First-principles data

MnCo in Pm-3m (+4.5% [001] uniaxial strain, lateral dimensions fixed) was studied in DFT (LDA), where its net magnetic moment equals 2.0 μB per atom.

Within DFT (r2SCAN), Pt5Ni3 in Cmmm (collinear AFM, moments changing sign from one (100) plane to the next) is found to have a net magnetic moment of 0.0 μB per atom.

NbMn2Te6 in C2/m ((010) biaxial strain, ε∥ = +1.6%, ε⊥ = 0) was studied in hybrid DFT (HSE06), where its net magnetic moment equals 0.8 μB per atom.

Within HSE12, FeBiO4 in I41/a (pressurized to 6 GPa) (remark: doubtful: the result may owe much to the strain of another method's geometry) is found to have a net magnetic moment of 0.5 μB per atom.